Calculated properties

Within CCSD(T)//ωB97X-D3(BJ), gaseous GeF(NH2)3 (name: triaminofluorogermane) (remark: not checked against measurements) is found to have a vertical ionization energy of 10.38 eV and an adiabatic ionization energy of 9.26 eV.
Within ωB97M-V/SMD//B3LYP-D4, wet-chemical scission of the organosilicate low-k model compound SiF₃–CH₃ at its Si–C bond by OH⁻ plus N(CH₃)₄⁺ in aqueous medium (3 additional explicit water molecules, 1 M preassociated etchant, associative pathway) (remark: this method missed its lab check) is found to have a gas-phase electronic part of the Gibbs energy barrier at 25 °C of 179.4 kJ/mol, a continuum solvation part of the Gibbs energy barrier at 25 °C of -35.1 kJ/mol, a zero-point part of the Gibbs energy barrier at 25 °C of -6.8 kJ/mol, a thermal enthalpy part of the Gibbs energy barrier at 25 °C of -5.9 kJ/mol and an entropic (-TΔS) part of the Gibbs energy barrier at 25 °C of 14.3 kJ/mol.
the gas-phase dissociation FeI(CO)3⁻ → FeI(CO)2⁻ + CO was studied in ωB97M-V//ωB97X-D3(BJ) (remark: not checked against measurements; the double hybrid and the other functionals disagree; a ground state's spin is unsure; spin-contaminated), where its dissociation energy at 0 K equals 1.25 eV.
gaseous NClBr⁺ (singlet, cation of: bromochloronitrogen) was studied in ωB97X-D3(BJ), where its Hirshfeld charge on the N atom equals 0.07 e, its Hirshfeld charge on the Cl atom equals 0.42 e and its Hirshfeld charge on the Br atom equals 0.51 e.
Within ωB97M(2)//PBE0-D3(BJ), the gas-phase reaction Zr(tBu)Cl3 → ZrHCl3 + Me2C=CH2 (remark: not checked against measurements) is found to have an activation enthalpy at 298 K (one step) of 122.5 kJ/mol.
Within transition-state theory on optB88-vdW//r2SCAN+rVV10, butanal adsorbed on Mo(110) (clean surface) (surface cell area 1.12 nm²) (remark: not checked against measurements) is found to have a Arrhenius activation energy of molecular desorption (250 °C) of 2.24 eV, a log10 of the rate constant of molecular desorption in s⁻¹ (150 °C) of -8.0, a log10 of the rate constant of molecular desorption in s⁻¹ (250 °C) of -2.9, a log10 of the rate constant of molecular desorption in s⁻¹ (350 °C) of 0.6 and a log10 of the rate constant of molecular desorption in s⁻¹ (450 °C) of 3.0.
the unimolecular decomposition of isolated B(NH₃)⁺ to NH₃ and B⁺ was studied in ωB97M-V//ωB97X-D3(BJ) (remark: not checked against measurements), where its dissociation energy at 0 K equals 3.02 eV.
Within r2SCAN+rVV10, Al(NMe2)3 adsorbed on Ir(111), with a quarter layer of O in fcc hollows (2×2) (molecularly adsorbed at 0.98 per nm²) (remark: not checked against measurements; counts from the monomer, though the vapour can be largely dimers) is found to have an adsorption energy (negative if bound) of -3.55 eV.
gaseous PdI⁺ (triplet, cation of: palladium monoiodide) was studied in ωB97M-V//ωB97X-D3(BJ) (remark: the singlet is spin-contaminated, so the true gap is probably about twice this; a ground state's spin is unsure), where its electronic energy of the singlet relative to the triplet equals 0.07 eV.
The band of the symmetric Si-H stretch of SiH2 bonded to I and O (one mode per cell) at the reacting site after the step O-H* + SiH2I2 → O-SiH2I* + HI on α-cristobalite SiO₂(101) surface with 4.9 single silanol groups per nm² (1.6 nm² surface cell) was studied in r2SCAN+rVV10 (remark: not checked against measurements; the product may have lower forms), where its infrared intensity (per cell, field normal to the surface) equals 6.2 km/mol.
An O atom (bonded to 2 In and 2 Zn; 2.83 Å from the defect) at an O vacancy holding two H (charge +2; as one H on metal and a hydroxyl; the missing O was bonded to 3 In; nearest metals In at 2.1 Å, In at 2.2 Å, In at 2.9 Å, Zn at 3.5 Å and In at 3.6 Å) in a-In-Zn-O (cation ratio In:Zn = 1:5) was studied in LAK on r2SCAN geometries (remark: such values missed their lab check; a learned potential made the glass; the sign means little, as η is near 1), where its quadrupole coupling C_Q of ¹⁷O equals -1.73 MHz.
the P42/nmc tetragonal modification of HfO₂ (on a (001) polar-phase template at +1% epitaxial strain, each phase in its own minimum-energy orientation) was studied in DFT-LDA (remark: the same calculation in r2SCAN+rVV10 missed its lab check), where its energy relative to the polar Pca21 film equals 82.0 meV per formula unit.
the gas-phase reaction HfCpCl3 + cyclo[OSiH2OSiH2OSiH2] → Hf(OSiH2OSiH2OSiH2(cyclo[CHCHCHCHCH]))Cl3 (second reactant: a molecular model of a siloxane ring of three Si; surface modeled: silica) was studied in ωB97M-V//ωB97X-D3(BJ) (remark: not checked against measurements), where its activation enthalpy at 298 K (from separated reactants, singlet path) equals 178.2 kJ/mol.
Indium-site bismuth (Bi(In)) in rhombohedral GaInO₄Zn (space group R3m) was studied in r2SCAN meta-GGA, where its Bader charge of the Bi atom (defect charge +2) equals 2.57 e, its Bader charge of the Bi atom (defect charge +1) equals 2.20 e and its Bader charge of the Bi atom (defect charge 0) equals 1.95 e.
The hydrogen–hydrogen complex (Hᵢ–Hᵢ) in monoclinic ordered Hf₀.₅Zr₀.₅O₂ (space group Pc) (polar orthorhombic phase, Hf and Zr in alternate (001) planes, charge -1, spin 1/2, about C1 symmetry, nucleus: O with 1 H at 2.13 Å, 2 Hf at 2.13 to 2.20 Å and 2 Zr at 2.13 to 2.33 Å, 4.6 Å from the atom with the most spin) was studied in HSE06 hybrid DFT (remark: this charge is never the stable one), where its net p spin on the atom (in its PAW sphere) equals 0.024 electrons.
An O atom (bonded to 3 Ga; 3.10 Å from the defect) at interstitial H (charge +1; as a hydroxyl; nearest metals Ga at 2.3 Å, Ga at 2.4 Å, Ga at 2.5 Å, Ga at 2.7 Å and Ga at 3.1 Å) in Ga₂O₃ in the amorphous phase was studied in LAK on r2SCAN geometries (remark: such values missed their lab check; a learned potential made the glass), where its quadrupole coupling C_Q of ¹⁷O equals 4.59 MHz.
Within r2SCAN-D4//ωB97X-D3(BJ), the gas-phase dissociation PdCl2(PMe3) → PdCl2 + PMe3 (remark: not checked against measurements) is found to have a bond dissociation energy at 0 K of 3.12 eV.
the third transition state in the aqueous cleavage of the Si-O bond of SiF3-OSi(CH3)3 (a cluster model of a silylated oxide or low-k film) by OH⁻ (3 further explicit waters, etchant at 1 mol/L, associative path; at this point: 2 H transfers) was studied in B3LYP-D4/C-PCM, where its Si-O distance (bond to the leaving group) equals 1.805 Å and its magnitude of the imaginary frequency equals 362 cm-1.
the appearance of F⁺ from gaseous IrF₄ under electron impact (co-products: IrF₃ + 2 e⁻) was studied in ωB97M-V//ωB97X-D3(BJ) (remark: not checked against measurements), where its thermochemical threshold energy at 0 K equals 21.19 eV.
the gas-phase reaction Ti(SiCl3)Cl3 → TiCl3 + SiCl3 was studied in CCSD(T)//PBE0-D3(BJ) (remark: not checked against measurements), where its bond dissociation enthalpy at 298 K equals 180.3 kJ/mol.
the reactant complex of the gas-phase abstraction CuI + H → Cu + HI (S = 1/2) was studied in PW6B95-D3(BJ)//ωB97X-D3(BJ) (remark: not checked against measurements), where its enthalpy at 298 K relative to the separated reactants equals -119.8 kJ/mol.
the aqueous GeH₂(SiH₃)-OH + F⁻ reaction (Ge–O cleavage, SiGe cluster model) (extra explicit waters: 3, etchant: 1 M, mechanism: associative, path: alternative to the lowest found) was studied in DLPNO-CCSD(T)/CBS//B3LYP-D4 plus ωB97M-V/SMD solvation (remark: this method missed its lab check; rough, as a constrained structure stands in for a saddle), where its Gibbs energy barrier at 25 °C (largest rise from the reactants or any minimum reached first) equals 94.6 kJ/mol.
gas-phase ligand exchange between TiBr₄ and Al(CH₃)₃ to form Ti(CH₃)Br₃ and Al(CH₃)₂Br was studied in ωB97X-D3(BJ), where its Ti-Br distance (reacting bond in the first reactant) equals 2.30 Å, its Ti-Br Mayer bond order (reacting bond in the first reactant) equals 1.24, its Hirshfeld charge on the Ti in the first reactant equals 0.30 e, its Al-C distance (reacting bond in the second reactant) equals 1.96 Å, its Al-C Mayer bond order (reacting bond in the second reactant) equals 1.05 and its Hirshfeld charge on the Al in the second reactant equals 0.59 e.
Within r2SCAN+rVV10, the reaction 1/2 Cl2(g) → Cl(surface) on Cl-covered Si(100) at 3.4 Cl atoms/nm², starting from the clean p(2×2) buckled-dimer surface (1.18 nm² supercell) (remark: this method missed its lab check on metals) is found to have a mean reaction energy (from zero up to this coverage) of -2.83 eV and a mean reaction energy (from 1.7 per nm² up to this coverage) of -2.83 eV.
a free pair of neutral silicon and osmium atoms (lowest state identified, spin-unrestricted SCF) was studied in scalar-relativistic r2SCAN, where its net number of unpaired spins (0.25 Å apart) equals 0.00, its net number of unpaired spins (0.3 Å apart) equals 2, its net number of unpaired spins (0.35 Å apart) equals 2, its net number of unpaired spins (0.4 Å apart) equals 0.00, its net number of unpaired spins (0.45 Å apart) equals 0.00 and its net number of unpaired spins (0.5 Å apart) equals 0.00.
An O atom (bonded to 3 In and 1 Zn; 2.44 Å from the defect) at interstitial H (charge +1; as a hydroxyl; nearest metals Zn at 2.2 Å, In at 2.5 Å, In at 2.6 Å, In at 2.7 Å and In at 2.9 Å) in amorphous indium gallium zinc oxide with an atomic ratio of In:Ga:Zn = 10:1:1 was studied in r2SCAN meta-GGA (remark: not checked against measurements; a learned potential made the glass; without the cell's charged background, about 0.2 eV higher per unit of positive charge; with the core hole its sign may differ), where its initial-state O 1s binding-energy shift (relative to its element's mean in the defect-free film) equals -0.55 eV and its initial-state O 1s binding-energy shift (relative to the same atom without the defect) equals 0.01 eV.
Within RPBE on r2SCAN geometries, titanium-site manganese (Mn(Ti)) in cubic NTi (space group Fm-3m) is found to have a magnetic moment of Mn of 3.58 μB.
the gas-phase dissociative electron attachment e⁻ + ZnEt2 → ZnEt⁻ + C2H5 was studied in B2GP-PLYP-D3(BJ)//ωB97X-D3(BJ) (remark: not checked against measurements), where its thermochemical threshold energy at 0 K equals 2.00 eV.
the tetragonal (P42/nmc) phase of Hf₀.₂₅Zr₀.₇₅O₂ doped with Sc on 6.25% of cation sites, with 1.56% of the O sites vacant for charge compensation (no applied stress, one SQS realization with cell contents Zr₂₃Hf₇Sc₂O₆₃) was studied in DFT-LDA (remark: not checked against measurements), where its shortest edge of the pseudocubic cell equals 5.021 Å, its middle edge of the pseudocubic cell equals 5.021 Å and its longest edge of the pseudocubic cell equals 5.086 Å.
The reaction OMe* → H2C=O* + H* (ligand's decomposition on a metal; following MeOH → OMe* + H) on bare Ru(0001) (1.01 nm² cell) was studied in transition-state theory on r2SCAN+rVV10, where its log10 of the rate constant of crossing the barrier in s⁻¹ (100 °C) equals 5.1, its log10 of the rate constant of crossing the barrier in s⁻¹ (200 °C) equals 6.7, its log10 of the rate constant of crossing the barrier in s⁻¹ (300 °C) equals 7.8 and its log10 of the rate constant of crossing the barrier in s⁻¹ (400 °C) equals 8.5.
the aqueous equilibrium [Co(H2O)6]²⁺ + C5H7O2⁻ ⇌ [Co(C5H7O2)(H2O)4]⁺ + 2 H2O (ligand, in any protonation state: acetylacetonate) was studied in PBE0-D3(BJ)/SMD//B3LYP-D4 with 12 explicit outer waters (remark: the same calculation in ωB97M-V/SMD missed its lab check; the method's mean absolute error on like measurements is 2.2 log units), where its log10 of the binding constant at 25 °C equals 9.5.
SiH₂F* → SiHF* + H* on Ni/Si-terminated NiSi(111) was studied in optB88-vdW//rev-vdW-DF2 (remark: the same calculation in rev-vdW-DF2 missed its lab check), where its activation barrier from the adsorbed reactant equals 0.55 eV.